First-principles data

## SrMgZn2 (space group R-3m, rhombohedral)
PBEsol results
second-order elastic constant C13: 18.43 GPa
second-order elastic constant C33: 46.67 GPa
second-order elastic constant C44: 11.97 GPa
isotropic Poisson ratio (VRH): 0.295
aggregate compressional wave velocity V_P: 3.796 km s⁻¹
polycrystalline transverse sound velocity: 2.046 km s⁻¹

## LiTaIrAl (space group F-43m, cubic)
r2SCAN+SOC results
reciprocal of the direction-averaged inverse hole effective mass: 0.297 mₑ

## HfTiPd4Al2 (space group P-6m2, hexagonal), (11-20) face, slab thickness = 8.4 Å
r2SCAN+D3(BJ) results
D(E) averaged from about 0.2 eV below to about 0.2 eV above E_F: 0.678 states/eV per atom

## NiPtBi2 (space group P-3m1, trigonal)
PBEsol results
Debye temperature (elastic): 202.6 K

## Hf6NbC4N3 (space group Cm, monoclinic), neutral Hf vacancy (V(Hf)) (site 5 of 6), 42-atom supercell, referenced to the pure elements
r2SCAN+D3(BJ)-ATM results
remark: doubtful: the cells may differ in a second way, such as a distortion that only some of them made, so their differences needn't come from the stated change
defect formation enthalpy ΔH_f: 5.58 eV

## NbFe3Ga2 (space group P-3m1, trigonal), (10-10) face, slab thickness = 10.7 Å
PBEsol results
D(E) averaged from about 0.2 eV below to about 0.2 eV above E_F: 0.751 states/eV per atom
DOS spin polarization near E_F: -40.39 %
max. atomic spin moment m_s: 2.218 μB

## Nb5Se4 (space group I4/m, tetragonal), W-on-Nb substitution (W(Nb)) (12-fold site), 1 out of 15
MS1 results
remark: doubtful: the average over energy may be far from the value at the Fermi level itself, and can even change the other way
D(E) averaged from about 0.4 eV below to about 0.4 eV above E_F: 0.532 states/eV per atom

## Ni3Si (space group I4/mmm, tetragonal), neutral Ni vacancy (V(Ni)) (site 1 of 3), 32-atom supercell, Ni-rich conditions
HSE06 results
remark: doubtful: it includes the strain energy of another functional's geometry
defect formation enthalpy ΔH_f: 1.19 eV

## Ga2AsSb (space group P21)
WC results
D(E) averaged from about 0.2 eV below to about 0.2 eV above E_F: 0.393 states/eV per atom

## Mg3ZnLa4Sn4 (space group C2/m, monoclinic)
r2SCAN results
polycrystalline transverse sound velocity: 2.449 km s⁻¹
Debye temperature (elastic): 265.0 K

## Sr2PdIn2Sn4 (space group I4/mmm, tetragonal), (101) face, slab thickness = 22.7 Å
r2SCAN results
calculated energy gap: 0.00 eV

## MoSi (space group P4/nmm, tetragonal), neutral Si vacancy (V(Si)), 32-atom supercell
r2SCAN results
D(E) averaged from about 0.4 eV below to about 0.4 eV above E_F: 0.375 states/eV per atom